Simulation summary

We ran PBEsol on the band of the O-H stretch of OH bonded to two Al (the higher in wavenumber of 2 such; 3 modes per cell) at the reacting site before the step O-H* + SiPh(OMe)3 → O-SiPh(OMe)2* + MeOH on hydroxylated α-Al2O3(0001), with 15.3 bridging OH per nm² (1.4 nm² cell) (remark: such values missed their lab check in r2SCAN+rVV10) and found that its harmonic wavenumber (intensity-weighted mean) is 3757 cm-1.
We ran spin-polarized r²SCAN+rVV10 on geometries relaxed without spin on a shorted capacitor of polar (Pca21) Hf0.5Zr0.5O2 (111) between Ru(0001) electrodes (6 cation planes thick, ordered alloy, hcp Ru strained to fit the film, abrupt single-domain model, polarization counted from cubic fluorite, with V in place of all the outermost cations and 1/2 O added for each outermost cation at its top interface, polarized toward the top interface) (remark: the same calculation in HSE06 missed its lab check; sensitive to spin; the film became distorted at an interface) and found that its electron barrier (interface that the polarization points away from) is 1.92 eV, its electron barrier (interface that the polarization points toward) is 3.01 eV, its hole barrier (interface that the polarization points away from) is 2.66 eV and its hole barrier (interface that the polarization points toward) is 1.56 eV.
When the gas-phase protolysis Ta(CH3O)5 + HCl → Ta(CH3O)4Cl + CH3OH is calculated with transition-state theory with Eckart tunneling on PW6B95-D3(BJ)//ωB97X-D3(BJ) (remark: the same calculation in ωB97M-V missed its lab check on rates; overstated, as the saddle lies below the reactants), the log10 of the rate constant in cm³ molecule⁻¹ s⁻¹ (100 °C, high-pressure limit) is -10.9, the log10 of the rate constant in cm³ molecule⁻¹ s⁻¹ (200 °C, high-pressure limit) is -11.5, the log10 of the rate constant in cm³ molecule⁻¹ s⁻¹ (300 °C, high-pressure limit) is -11.8 and the log10 of the rate constant in cm³ molecule⁻¹ s⁻¹ (400 °C, high-pressure limit) is -12.1.
When a Si atom (bonded to 4 O, and to O of the surface) of intact adsorbed Si(OEt)4 on bare monoclinic HfO2(-111) (coverage 0.76 per nm²) is calculated with PBEsol ΔSCF on r²SCAN+rVV10 geometries (remark: its lab check passed, but had no case like this), the core-level Si 2p3/2 binding energy (from the vacuum level of the adsorbate-free surface, calibrated to one measured line) is 108.03 eV.